First-principles data

crystal	symmetry	functional	bulk modulus [GPa]
hexagonal B7 C1 Nb4	#187	HSE06	296
orthorhombic Bi1 Nb1 Ti1 Zr5	#38	PBEsol	105
triclinic Pt1 Se4 Te1	#2	rVV10	38
monoclinic ordered Cd0.75Zn0.25Te0.25Se0.75	#8	Stillinger-Weber (force field)	55
monoclinic Mo1 S4 Ta1	#7	rVV10	56
monoclinic Ga1 La1 Se2	#6	PBEsol	66
orthorhombic N2 Nb1 O1 Y1	#46	r²SCAN	191
monoclinic S2 Sc6 Se3 Si1	#12	PET-OMAD-S (machine-learned potential)	87